| Formula | Symmetry | Functional | DOS at EF [per eV per atom] |
|---|---|---|---|
| Nb-W-Mo compound NbW6Mo3 | P21/m | r²SCAN | 0.40 |
| rhodium platinum silicide (Rh3PtSi2) | Pmc21 | r²SCAN | 0.59 |